First-principles data

With r2SCAN, we obtain for an O atom (bonded to 1 In and 2 Zn; 3.37 Å from the defect) at interstitial H (charge -1; as a hydroxyl; nearest metals Ga at 2.4 Å, Zn at 2.5 Å, Zn at 2.9 Å, Zn at 2.9 Å and Ga at 3.1 Å) in amorphous phase of InGaZnO4 (3 K/ps quench) (remark: not checked against measurements; a learned potential made the glass; metals trap two of the electrons, and in HSE06 such forms are almost never as stable as charge +1; without the cell's charged background, about 0.2 eV higher per unit of positive charge; with the core hole its sign may differ) an initial-state O 1s binding-energy shift (relative to its element's mean in the defect-free film) of -0.59 eV and an initial-state O 1s binding-energy shift (relative to the same atom without the defect) of -0.32 eV.